Task: estimate the GGA-PBEsol result for Be1 Si1 Zr1 (P6_3/mmc) (biaxial ε∥ = -1%, (11-20) plane).
Answer: ΔE vs. the undeformed cell 3.102 meV/atom and average in-plane stress (tensile positive) -3.454 GPa

Task: estimate the PET-OMAD-S (machine-learned potential) result for wurtzite BN (biaxial ε∥ = -3%, (10-10) plane).
Answer: ΔE vs. the undeformed cell 34.49 meV/atom and average in-plane stress (tensile positive) -33.24 GPa